Calculated properties

Task: estimate the PBEsol ΔSCF on r2SCAN+rVV10 geometries result for a surface Y atom (bonded to 5 O, and to O of the adsorbate; 1.5 Å below the adsorbate-free surface's top heavy atom; one of 2 alike) beside reacted hexafluoroacetylacetone (enol) (split into C5HF6O2 (on Y) and H (on O)) on hydroxyl-terminated bixbyite Y2O3(111) with 3.1 bridging OH groups per square nanometer (coverage 0.52 × 10¹⁴ cm⁻²) (remark: its lab check passed, but had no case like this; other products may be lower; less sure for a transition metal in a compound).
Answer: yttrium 3d5/2 core-electron binding energy shift (ΔCEBE) from the same level in the substrate 0.30 eV

Q: What does RPBE//rev-vdW-DF2 give for splitting of chemisorbed CH2NH2 into adsorbed CHNH2 and a hydrogen adatom on Si-terminated Mo5Si3(110) (remark: not checked against measurements)?
A: The energy change of the surface reaction, each species adsorbed on its own is -0.07 eV.